We ran r2SCAN meta-GGA on Re2Ru3Os2Ir5 [Amm2] and found that its volume is 14.0 Å³/atom.

We ran r2SCAN meta-GGA on CaCN2 [R-3m, #166] and found that its density is 2.30 g/cm³, its energy above competing phases is -453 meV/atom and its cohesive energy is 5.84 eV/atom. In the lab, it shows a density of 2.29 g/cm³ (given as specific gravity).

We ran r2SCAN meta-GGA on In2Al [P21/c] and found that its formation energy is 0.02 eV/atom.

We ran r2SCAN+U on BeMn2F6 [Ccce, #68] and found that its bulk modulus is 99 GPa.

We ran r2SCAN meta-GGA on SrBr2 [Pbca] and found that its magnetic moment is 0.00 μB/atom.

We ran r2SCAN meta-GGA on VFe4Si2 [P42/mnm, #136] and found that its volume is 12.3 Å³/atom.

We ran diffusion Monte Carlo on cohesion (with LDA's fixed nodes) on BaTe3 [P-421m, #113] and found that its cohesive energy by diffusion Monte Carlo is 3.35 eV per atom.

We ran r2SCAN meta-GGA on Li2FeCuAs2 [R3m, #160] and found that its bulk modulus is 64 GPa.

We ran r2SCAN+rVV10 on YAsF6 [R3, #146] (non-spin-polarized) and found that its volume is 15.3 Å³/atom.

When Ba3Sc2Ir2O12 [Pn-3m] is calculated with r2SCAN meta-GGA, the volume is 13.8 Å³/atom.

We ran r2SCAN+U on LiCo(PO4)(OH) [P-1, #2] and found that its volume is 8.8 Å³/atom.

We ran r2SCAN+U on a Fe3GaRh2O9(10-14) slab [P63/mcm, #193] and found that its surface energy is 1.36 J/m2.